DFT results

* a-InGaZnO4 (low density, 5.53 g/cc), Zn atom (bonded to 5 O at 1.92 to 2.24 Å), defect-free quenched configuration #6: HSE06 on r2SCAN geometries (remark: such values missed their lab check; a learned potential made the glass) QCC C_Q for Zn-67 -24.7 MHz